DFT results

r²SCAN+rVV10 predicts that the band of the Si-O stretch of OH bonded to Si (mixed with the bend of OH bonded to Si; motion of the slab's own bonds; 10 modes per cell) at the reacting site before the step O-H* + MoOCl4 → O-MoOCl3* + HCl on α-cristobalite SiO2(101) with 4.9 single silanols per nm² (1.6 nm² cell) has a d_avg of the bonds involved in the stretching mode of 1.630 Å, a longitudinal Cartesian force constant between the bonded atoms of 26.3 eV/Å² and a fraction of the band's vibrational character from the assigned motion of 56 %.